At the HSE06 on r2SCAN geometries level, an O atom (bonded to 2 In and 1 Ga; 3.05 Å from the defect) at an O vacancy holding one H (charge +1; as H on metal; the missing O was bonded to 1 In, 1 Ga and 1 Zn; nearest metals In at 2.1 Å, Zn at 2.4 Å, Ga at 3.3 Å, In at 3.5 Å and Zn at 3.7 Å) in InGaZnO4 in a low-density amorphous state at 5.24 g/cm³ (remark: such values missed their lab check; a learned potential made the glass; includes a lasting rearrangement of the glass) shows an oxygen-17 quadrupolar coupling C_Q of 5.57 MHz. According to HSE06 on r2SCAN geometries, an O atom (bonded to 2 In and 1 Zn at 2.06 to 2.12 Å) in amorphous In-Ga-Zn-O (In:Ga:Zn = 2:1:1) (no defects, quench #6) (remark: such values missed their lab check; a learned potential made the glass) has an oxygen-17 quadrupolar coupling C_Q of -2.98 MHz. At the r²SCAN level, an O atom (neighbours Zn at 1.88 Å (which has 4 O), In at 2.12 Å (6 O), In at 2.17 Å (6 O), In at 2.60 Å (5 O); 2.65 Å from the defect) at interstitial H (charge -1; as H on metal; nearest metals In at 1.9 Å, In at 1.9 Å, Zn at 3.5 Å, Zn at 3.5 Å and In at 3.6 Å) in amorphous In-Ga-Zn-O (In:Ga:Zn = 4:2:3) (remark: such values missed their lab check; a learned potential made the glass; usually not the lowest form at this charge; includes a lasting rearrangement of the glass) shows an oxygen-17 quadrupolar coupling C_Q of -2.09 MHz and an EFG asymmetry parameter η of 0.44.